- TiMo2Al in #216: r2SCAN interband ε2 (0.5 eV) 49, interband ε2 (0.75 eV) 19, interband ε2 (1 eV) 53, interband ε2 (1.25 eV) 52, interband ε2 (1.5 eV) 39, interband ε2 (2 eV) 22
- Ca2PtGa10 in #139: r2SCAN interband ε2 (0.5 eV) 60, interband ε2 (0.75 eV) 48, interband ε2 (1 eV) 27, interband ε2 (1.25 eV) 21, interband ε2 (1.5 eV) 18, interband ε2 (2 eV) 26
- BaSr4Nb5O15 in #123: r2SCAN interband ε2 (3 eV) 0.66, interband ε2 (5 eV) 1.5
- Ba3In8Bi3 in #71: r²SCAN+rVV10 interband ε2 (3 eV) 13, interband ε2 (5 eV) 4.6
- BaFe3Ge2 in #194: r2SCAN interband ε2 (3 eV) 9.0, interband ε2 (5 eV) 6.7
- PdPtAuTe4 in #74: r²SCAN+rVV10 interband ε2 (3 eV) 10, interband ε2 (5 eV) 8.2
- Ca2RhSi in #160: r²SCAN+rVV10 interband ε2 (3 eV) 5.4, interband ε2 (5 eV) 3.6
- ScNi12B6 in #166: r2SCAN interband ε2 (0.5 eV) 88, interband ε2 (0.75 eV) 59, interband ε2 (1 eV) 38, interband ε2 (1.25 eV) 30, interband ε2 (1.5 eV) 23, interband ε2 (2 eV) 16
- Zr3Cu in #44: r2SCAN interband ε2 (0.5 eV) 78, interband ε2 (0.75 eV) 63, interband ε2 (1 eV) 52, interband ε2 (1.25 eV) 39, interband ε2 (1.5 eV) 34, interband ε2 (2 eV) 22
- ScAuAl2 in P4/mmm: r2SCAN interband ε2 (0.5 eV) 20, interband ε2 (0.75 eV) 25, interband ε2 (1 eV) 37, interband ε2 (1.25 eV) 26, interband ε2 (1.5 eV) 23, interband ε2 (2 eV) 17
- TiTe in I41md: r2SCAN interband ε2 (0.5 eV) 42, interband ε2 (0.75 eV) 47, interband ε2 (1 eV) 29, interband ε2 (1.25 eV) 22, interband ε2 (1.5 eV) 18, interband ε2 (2 eV) 12
- body-centered cubic Na: r2SCAN interband ε2 (0.5 eV) 0.00, interband ε2 (0.75 eV) 0.00, interband ε2 (1 eV) 0.00, interband ε2 (1.25 eV) 0.00, interband ε2 (1.5 eV) 0.00, interband ε2 (2 eV) 0.01
- NbVWMo in #216: r2SCAN interband ε2 (3 eV) 21, interband ε2 (5 eV) 19
- Y6As3P2Se in #12: r2SCAN interband ε2 (3 eV) 8.7, interband ε2 (5 eV) 8.9
- MgZnGa6 in #123: r2SCAN interband ε2 (0.5 eV) 88, interband ε2 (0.75 eV) 99, interband ε2 (1 eV) 61, interband ε2 (1.25 eV) 48, interband ε2 (1.5 eV) 56, interband ε2 (2 eV) 38
- CaCuMg6O8 in #123: r²SCAN+U interband ε2 (3 eV) 0.39, interband ε2 (5 eV) 0.44
- Ag3Au4Zn2 in #12: r2SCAN interband ε2 (0.5 eV) 89, interband ε2 (0.75 eV) 53, interband ε2 (1 eV) 35, interband ε2 (1.25 eV) 15, interband ε2 (1.5 eV) 7.6, interband ε2 (2 eV) 4.0
- Ca2Zn4InGe3 in #115: r2SCAN interband ε2 (0.5 eV) 15, interband ε2 (0.75 eV) 14, interband ε2 (1 eV) 20, interband ε2 (1.25 eV) 16, interband ε2 (1.5 eV) 17, interband ε2 (2 eV) 21
- Ba3Ge2Te6 in #139: r²SCAN+rVV10 interband ε2 (3 eV) 3.8, interband ε2 (5 eV) 8.9
- ZnCrN2 in #122: r2SCAN interband ε2 (0.5 eV) 7.6, interband ε2 (0.75 eV) 5.6, interband ε2 (1 eV) 5.7, interband ε2 (1.25 eV) 15, interband ε2 (1.5 eV) 15, interband ε2 (2 eV) 8.8
- VNiRhZn in #99: r2SCAN interband ε2 (0.5 eV) 74, interband ε2 (0.75 eV) 41, interband ε2 (1 eV) 48, interband ε2 (1.25 eV) 33, interband ε2 (1.5 eV) 27, interband ε2 (2 eV) 27
- B2 NiGa in Pm-3m: r2SCAN interband ε2 (0.5 eV) 0.83, interband ε2 (0.75 eV) 0.54, interband ε2 (1 eV) 1.1, interband ε2 (1.25 eV) 3.1, interband ε2 (1.5 eV) 4.3, interband ε2 (2 eV) 9.1
- ZrZnSb2 in #38: r2SCAN interband ε2 (0.5 eV) 57, interband ε2 (0.75 eV) 30, interband ε2 (1 eV) 22, interband ε2 (1.25 eV) 16, interband ε2 (1.5 eV) 15, interband ε2 (2 eV) 21
- Pd3CuGe2 in #72: r2SCAN interband ε2 (3 eV) 13, interband ε2 (5 eV) 7.2
- Ag2Au2Zn in C2/c: r2SCAN interband ε2 (0.5 eV) 116, interband ε2 (0.75 eV) 52, interband ε2 (1 eV) 30, interband ε2 (1.25 eV) 23, interband ε2 (1.5 eV) 14, interband ε2 (2 eV) 5.1
- Au6ZnGe in I4/mmm: r2SCAN interband ε2 (0.5 eV) 87, interband ε2 (0.75 eV) 71, interband ε2 (1 eV) 49, interband ε2 (1.25 eV) 41, interband ε2 (1.5 eV) 28, interband ε2 (2 eV) 13
- Rb2AgPbF6 in #225: r2SCAN interband ε2 (0.5 eV) 0.02, interband ε2 (0.75 eV) 1.6, interband ε2 (1 eV) 8.8, interband ε2 (1.25 eV) 5.7, interband ε2 (1.5 eV) 0.04, interband ε2 (2 eV) 0.06
- YMgPd4Zn2 in #166: r2SCAN interband ε2 (0.5 eV) 55, interband ε2 (0.75 eV) 38, interband ε2 (1 eV) 31, interband ε2 (1.25 eV) 19, interband ε2 (1.5 eV) 14, interband ε2 (2 eV) 9.3
- TiNiAuZn in #216: r2SCAN interband ε2 (3 eV) 17, interband ε2 (5 eV) 5.5
- PdPtAu4 in #38: r2SCAN interband ε2 (0.5 eV) 34, interband ε2 (0.75 eV) 27, interband ε2 (1 eV) 27, interband ε2 (1.25 eV) 25, interband ε2 (1.5 eV) 21, interband ε2 (2 eV) 15
- Pd3AuSn in #15: r2SCAN interband ε2 (3 eV) 9.3, interband ε2 (5 eV) 5.9
- MnCo in #221: r2SCAN interband ε2 (3 eV) 27, interband ε2 (5 eV) 5.9